According to r2SCAN+rVV10, Ag3K2P2Rb in R-3m has a κL along the highest-κ direction at 300 K (r2SCAN, BTE) of 1.32 W/mK.